Simulation summary

At the HSE06-D3(BJ)//r²SCAN+rVV10 level, H2 adsorbed on amorphous Si3N4 with 4.3 NH2 and 4.3 NH per nm², carrying the product of N-H* + Ru(EtCp)(NC4H4) → N-Ru(EtCp)* + pyrrole (lateral cell area: 1.16 nm²) (remark: not checked against measurements; one patch of a glass that a learned potential made; the precursor's own reaction is doubtful; the slab has a lower form) shows a molecular adsorption energy (negative if bound) of -0.13 eV.
According to optB88-vdW//r²SCAN+rVV10, WF6 adsorbed on a full inhibitor layer of acetylacetone (enol) (bound by Hacac → C5H7O2* + ½ H2; 2.7 per nm²) on bare W(110) (1.48 nm² cell) (remark: not checked against measurements; the adsorbed precursor is ionized, so this holds only at about one per cell) has a molecular adsorption energy (negative if bound) of -0.83 eV.
According to optB88-vdW//r²SCAN+rVV10, MoO2Cl2 adsorbed on a full inhibitor layer of butanethiol (bound by BuSH + F* → C4H9S* + HF; 4.2 per nm²) on amorphous HfO2 with 6.7 F per nm² (1.19 nm² cell) (remark: not checked against measurements; one patch of a glass that a learned potential made; the slab has a lower form) has a molecular adsorption energy (negative if bound) of -0.99 eV.
At the optB88-vdW//r²SCAN+rVV10 level, SiH3(NSi2H6) adsorbed on a full inhibitor layer of butanethiol (bound by BuSH → C4H9S* + ½ H2; 5.6 per nm²), less one molecule per cell, on bare TiN(100) slab (lateral cell area: 1.78 nm²) (remark: not checked against measurements; its electronic state is in doubt; the reference layer relaxed to a lower form) shows a molecular adsorption energy (negative if bound) of -0.56 eV.
According to r²SCAN+rVV10, tetrakis(dimethylamido)hafnium adsorbed on a full inhibitor layer of isopropanol (bound by iPrOH → C3H7O* + ½ H2; 3.4 per nm²) on clean Cu(111) (lateral cell area: 1.48 nm²) (remark: not checked against measurements) has a molecular adsorption energy (negative if bound) of -0.65 eV.
According to HSE06-D3(BJ)//r²SCAN+rVV10, MoO2Cl2 adsorbed on a full inhibitor layer of butanethiol (bound by BuSH + OH* → C4H9S* + H2O; 5.7 per nm²), less one molecule per cell, on Co native oxide surface model: wurtzite CoO(0001), 5.7 OH/nm², all bridging (lateral cell area: 1.40 nm²) (remark: not checked against measurements; it binds more strongly between the inhibitors) has a molecular adsorption energy (negative if bound) of -0.44 eV.
At the rev-vdW-DF2//r²SCAN+rVV10 level, HfCl4 adsorbed on a full inhibitor layer of (dimethylamino)dimethyl(octyl)silane (bound by SiMe2(nOct)(NMe2) → SiC12H28N* + ½ H2; 1.9 per nm²), less one molecule per cell, on clean Ru(0001) (lateral cell area: 1.57 nm²) (remark: not checked against measurements; it binds more strongly between the inhibitors; the reference layer relaxed to a lower form) shows a molecular adsorption energy (negative if bound) of -0.41 eV.
At the rev-vdW-DF2//r²SCAN+rVV10 level, bis(ethylcyclopentadienyl)ruthenium adsorbed on a full inhibitor layer of aniline (bound by aniline → C6H6N* + H*; 2.7 per nm²), less one molecule per cell, on pristine amorphous Al2O3 (lateral cell area: 1.11 nm²) (remark: not checked against measurements; crowded by its periodic images; one patch of a glass that a learned potential made) shows a molecular adsorption energy (negative if bound) of -1.16 eV.
According to RPBE//r²SCAN+rVV10, bis(cyclopentadienyl)ruthenium adsorbed on disordered RuO2 layer on Ru(0001), with 3.8 OH per nm² (a model of ruthenium's native oxide) (1.57 nm² cell) (remark: not checked against measurements; its electronic state is in doubt; one patch of a glass that a learned potential made) has a molecular adsorption energy (negative if bound) of 0.41 eV.
At the ωB97M-V//r²SCAN+rVV10 level, HfCl4 adsorbed on a full inhibitor layer of phenylphosphonic acid (bound by PhPO3H2 + OH* → PC6H6O3* + H2O; 3.4 per nm²) on amorphous SiO2 surface bearing 4.1 OH groups per nm² (lateral cell area: 1.45 nm²) (remark: not checked against measurements; includes a rearrangement of the surface; one patch of a glass that a learned potential made; the slab has a lower form) shows a molecular adsorption energy (negative if bound) of -1.82 eV.
According to optB88-vdW//r²SCAN+rVV10, HfCl4 adsorbed on a full inhibitor layer of butanethiol (bound by BuSH + OH* → C4H9S* + H2O; 5.5 per nm²), less one molecule per cell, on hydroxylated wurtzite ZnO(0001), with 5.6 bridging OH per nm² (1.44 nm² cell) (remark: not checked against measurements; includes a rearrangement of the surface; the polar slab has an unscreened field) has a molecular adsorption energy (negative if bound) of -0.64 eV.
At the rev-vdW-DF2//r²SCAN+rVV10 level, tetrakis(dimethylamido)hafnium adsorbed on a full inhibitor layer of pyridine (bound by pyridine → C5H4N* + ½ H2; 4.2 per nm²), less one molecule per cell, on bare Pt(111) (1.67 nm² cell) (remark: not checked against measurements) shows a molecular adsorption energy (negative if bound) of -0.67 eV.
According to r²SCAN+rVV10, H2 adsorbed on amorphous MoO3 with 4.1 OH per nm² (a model of molybdenum's native oxide), carrying the product of O-H* + Ru(acac)2(CO)2 → O-Ru(acac)(CO)2* + Hacac (lateral cell area: 1.46 nm²) (remark: not checked against measurements; one patch of a glass that a learned potential made; the precursor's own reaction is doubtful) has a molecular adsorption energy (negative if bound) of -0.05 eV.
At the r²SCAN+rVV10 level, Mo(CO)6 adsorbed on pristine W-terminated WC(0001) surface (lateral cell area: 0.88 nm²) (remark: not checked against measurements) shows a molecular adsorption energy (negative if bound) of -5.18 eV.